{"compound": "Pt3Pd", "space_group": "P63/mmc", "system": "(10-10) surface, 9.4 Å film", "method": "r2SCAN", "remark": "doubtful", "DOS within ~0.2 eV of EF [states/eV per atom]": 1.115}